Compound & Space group & System & Theory & Result \\
\hline
Cd1 Mg1 Te4 Zn2 & Cm, monoclinic & -1.5% biaxial strain in the (001) plane & r²SCAN & unit-cell edge length a 14.55 Å; b lattice parameter 4.377 Å; lattice parameter c 7.866 Å; mass density 5.221 g/cm3; mean nearest-neighbor separation 2.678 Å; shortest Zn nearest-neighbour distance 2.636 Å \\
AuBe5-type LuCu5 & - & +1% biaxial strain in the (001) plane & PBEsol & mean density of states in a window of roughly ±0.2 eV centred on E_F 0.538 states/eV per atom; ΔE vs. the undeformed cell 1.025 meV per atom; half-trace of the in-plane stress tensor (compression negative) 1.450 GPa \\
Ru5 Ta3 W2 & P4/mmm, tetragonal & - & MACE-MPA-0 (machine-learned potential) & lowest ω_opt(Γ) (< 0 if imaginary) 31.73 cm⁻¹ \\
silver arsenide (Ag3As) & Pmm2, orthorhombic & -2% biaxial strain in the (001) plane & optB86b-vdW & mean density of states in a window of roughly ±0.2 eV centred on E_F 0.315 states/eV per atom; mean magnitude of the group velocity on the Fermi surface 7.464 10⁵ m/s; ΔE vs. the undeformed cell 4.247 meV per atom; half-trace of the in-plane stress tensor (compression negative) -2.029 GPa \\